{"compound": "Y4Zr3O12 (111)", "space_group": "P-1, no. 2", "method": "the study of a molecule's splitting in DFT (r²SCAN, on a path from the gas that only a learned potential relaxed)", "remark": "on (111)", "activation barrier Ea for dissociating gaseous H2O on the surface with the exchange-correlation functional employed [eV]": 0.00}
{"compound": "ordered Mg0.5Hg0.5Te (11-20)", "space_group": "R3m, no. 160", "method": "r²SCAN+rVV10", "remark": "on (11−20), with the saddle 0.01 eV below the gas", "activation barrier Ea for dissociating gaseous H2O on the surface with the exchange-correlation functional employed [eV]": 0.00}